{"formula": "gas-phase proton-transfer reaction SiClI3 + HI → SiI4 + HCl", "xc": "ωB97M-V//ωB97X-D3(BJ)", "ΔH_rxn at 298 K [kJ/mol]": 15.6, "Gibbs free energy change for the reaction at 100 °C and 1 bar [kJ/mol]": 22.1, "Gibbs free energy change for the reaction at 200 °C and 1 bar [kJ/mol]": 24.3, "Gibbs free energy change for the reaction at 300 °C and 1 bar [kJ/mol]": 26.6, "Gibbs free energy change for the reaction at 400 °C and 1 bar [kJ/mol]": 29.0}
{"formula": "gas-phase reaction between V(N(CH3)2)4 and AlH3 that forms VH(N(CH3)2)3 and AlH2(N(CH3)2)", "xc": "PBE0-D3(BJ)//ωB97X-D3(BJ)", "remark": "not checked against measurements", "ΔH_rxn at 298 K [kJ/mol]": 1.5}
{"formula": "the gas-phase abstraction MoH2(EtCp)2 + OH → MoH2(cyclo[C(CHCH3)CHCHCHCH])(EtCp) + H2O", "xc": "r2SCAN-D4//ωB97X-D3(BJ)", "remark": "the same calculation in ωB97M-V missed its lab check on transition metals' reaction enthalpies", "ΔH_rxn at 298 K [kJ/mol]": -132.1}
{"formula": "the gas-phase abstraction Ni(tmeda)Cl2 + Cl → Ni(CH3N(CH3)CH2CHN(CH3)CH3)Cl2 + HCl", "case": "tmeda: tetramethylethylenediamine", "xc": "PW6B95-D3(BJ)//ωB97X-D3(BJ)", "remark": "the same calculation in ωB97M-V missed its lab check on transition metals' reaction enthalpies; spin-contaminated", "ΔH_rxn at 298 K [kJ/mol]": -79.6}
{"formula": "gas-phase formation of GaH2(C2H5) and AlH2(C2H5) from GaH(C2H5)2 and AlH3 via ligand exchange", "xc": "r2SCAN-D4//ωB97X-D3(BJ)", "remark": "not checked against measurements", "ΔH_rxn at 298 K [kJ/mol]": -10.0}
{"formula": "gas-phase proton-transfer reaction SiBr2F2 + HF → SiBrF3 + HBr", "xc": "PW6B95-D3(BJ)//ωB97X-D3(BJ)", "ΔH_rxn at 298 K [kJ/mol]": -61.5}
{"formula": "gas-phase abstraction Rh(cod)Cp + Br → Rh(cyclo[CH2CH2CHCHCH2CHCHCH])Cp + HBr", "case": "cod: 1,5-cyclooctadiene", "xc": "PBE0-D3(BJ)//ωB97X-D3(BJ)", "remark": "the same calculation in ωB97M-V missed its lab check on transition metals' reaction enthalpies", "ΔH_rxn at 298 K [kJ/mol]": 0.1}
{"formula": "gas-phase protolysis Ni(acac)2 + HI → Ni(acac)I + Hacac", "case": "Hacac: acetylacetone (enol), acac: acetylacetonate", "xc": "ωB97M-V//ωB97X-D3(BJ)", "remark": "this method missed its lab check on transition metals' reaction enthalpies; a ground state's spin is unsure", "ΔH_rxn at 298 K [kJ/mol]": 10.4, "Gibbs free energy change for the reaction at 100 °C and 1 bar [kJ/mol]": -5.1, "Gibbs free energy change for the reaction at 200 °C and 1 bar [kJ/mol]": -9.4, "Gibbs free energy change for the reaction at 300 °C and 1 bar [kJ/mol]": -13.6, "Gibbs free energy change for the reaction at 400 °C and 1 bar [kJ/mol]": -17.6}
{"formula": "homogeneous gas-phase silylation step InCl3 + Si2Cl6 → In(SiCl3)Cl2 + SiCl4", "xc": "PBE0-D3(BJ)//ωB97X-D3(BJ)", "remark": "not checked against measurements", "ΔH_rxn at 298 K [kJ/mol]": -19.7}
{"formula": "insertion channel of the gas-phase SiHCl + AlF3 reaction leading to Al(SiHClF)F2", "xc": "PW6B95-D3(BJ)//ωB97X-D3(BJ)", "ΔH_rxn at 298 K [kJ/mol]": -150.3}
{"formula": "gas-phase formation of InH2(CH3) and AlH2(CH3) from InH(CH3)2 and AlH3 via ligand exchange", "xc": "r2SCAN-D4//ωB97X-D3(BJ)", "remark": "not checked against measurements", "ΔH_rxn at 298 K [kJ/mol]": -27.4}
{"formula": "gas-phase oxidative addition Ru(cod)(CO)2 + H2O → RuH(cod)(OH)(CO)2", "case": "cod: 1,5-cyclooctadiene", "xc": "r2SCAN-D4//ωB97X-D3(BJ)", "remark": "the same calculation in ωB97M-V missed its lab check on transition metals' reaction enthalpies", "ΔH_rxn at 298 K [kJ/mol]": -26.4}
{"formula": "gas-phase proton-transfer reaction Mo(OH)F5 + H2O → Mo(OH)2F4 + HF", "xc": "PBE0-D3(BJ)//ωB97X-D3(BJ)", "remark": "the same calculation in ωB97M-V missed its lab check on transition metals' reaction enthalpies", "ΔH_rxn at 298 K [kJ/mol]": 7.6}
{"formula": "gas-phase formation of InH2F and SiH3F from InHF2 and SiH4 via ligand exchange", "xc": "CCSD(T)//ωB97X-D3(BJ)", "remark": "not checked against measurements", "ΔH_rxn at 298 K [kJ/mol]": -68.7}
{"formula": "insertion channel of the gas-phase GeH2 + MoOCl4 reaction leading to MoO(GeH2Cl)Cl3", "xc": "ωB97M-V//ωB97X-D3(BJ)", "remark": "this method missed its lab check on transition metals' reaction enthalpies", "ΔH_rxn at 298 K [kJ/mol]": -222.2, "Gibbs free energy change for the reaction at 100 °C and 1 bar [kJ/mol]": -168.0, "Gibbs free energy change for the reaction at 200 °C and 1 bar [kJ/mol]": -152.9, "Gibbs free energy change for the reaction at 300 °C and 1 bar [kJ/mol]": -137.7, "Gibbs free energy change for the reaction at 400 °C and 1 bar [kJ/mol]": -122.7}
{"formula": "gas-phase formation of Ti(CH3)I3 and Ga(CH3)2I from TiI4 and Ga(CH3)3 via ligand exchange", "xc": "PBE0-D3(BJ)//ωB97X-D3(BJ)", "remark": "not checked against measurements", "ΔH_rxn at 298 K [kJ/mol]": -3.1}